DFT results

rutile O2Sn (space group P42/mnm, #136), at 6 GPa by LAK (remark: doubtful: it includes the strain energy of another functional's geometry) => enthalpy relative to the P6222 phase -857.1 meV atom⁻¹
GeO2 (space group Fm-3m), at 6 GPa by rigid-ion Morse (force field) => enthalpy relative to the P6222 phase 430.6 meV atom⁻¹